3R-WS2 (R3m), +1% uniaxial strain along [11-20]
functional: HSE06+D3(BJ)
computed band-gap energy: 1.53 eV
expt.: unstrained WS2 (3R, R3m): optical gap = 2.07 eV

Ni<sub>2</sub>PdPt<sub>3</sub>Sb<sub>6</sub> (R-3)
functional: r2SCAN
mean atomic volume: 19.6 Å^3/atom

HfZrIn (P6<sub>3</sub>/mmc)
functional: r2SCAN
ρ<sub>calc</sub>: 9.698 g/cc
mean NN distance: 2.938 Å
unit-cell edge length a: 5.021 Å
c lattice constant: 6.032 Å
avg. distance from Zr to its 11 NNs: 3.222 Å
avg. distance from Hf to its 11 NNs: 3.121 Å

NaBaAgSnTe<sub>4</sub> (I-4)
functional: HISS
computed band-gap energy: 1.38 eV

Ga2TaBiO8 (Cmmm)
functional: r2SCAN
formation energy per atom: -1.98 eV per atom

Al2NP (Pmn21)
functional: PBEsol
remark: without LO-TO splitting
maximum zone-center phonon frequency (no LO-TO splitting): 621 cm^-1

WMo<sub>2</sub>Al (P4<sub>2</sub>/mmc)
functional: EAM (force field)
remark: without LO-TO splitting
maximum zone-center phonon frequency (no LO-TO splitting): 330 cm^-1

Cu3Au2Sn (C2/m)
functional: r2SCAN+SOC
computed band-gap energy: 0.00 eV

BaPdGeSi₂ (I4mm, #107)
functional: mBEEF
mean atomic volume: 20.3 Å^3/atom

Ti2TaSn (P4/mmm)
functional: r2SCAN
formation energy per atom: -0.28 eV per atom

MoVS<sub>2</sub>Se<sub>2</sub> (P3m1), 3 GPa
functional: HSE12s
total magnetic moment per atom: 0.17 Bohr magnetons per atom

GeSi<sub>4</sub>C<sub>4</sub>Sn (I-4), +0.75% uniaxial deformation along [001]
functional: r2SCAN
E(ε) − E(0): 0.554 meV per atom
axial stress under uniaxial loading (tensile positive): 1.815 GPa

InAl<sub>2</sub>GaO<sub>6</sub> (Cm)
functional: HSE06
avg. distance from Al to its 4 NNs: 1.855 Å
avg. distance from Ga to its 4 NNs: 1.835 Å

BiSeO (I4/mmm)
functional: PBEsol
formation energy per atom: -0.83 eV per atom

Rb<sub>5</sub>AgO<sub>2</sub>Te (P4/mmm)
functional: r2SCAN+D4
mean electronic dielectric constant ε<sub>∞</sub>: 3.231
static refractive index n(0) averaged over directions: 1.798

V<sub>2</sub>Pb (I4/mmm), lattice parameters set to Ta<sub>2</sub>Pb values
functional: HSE06
lowest ω<sub>opt</sub>(Γ) (< 0 if imaginary): -65.65 cm^-1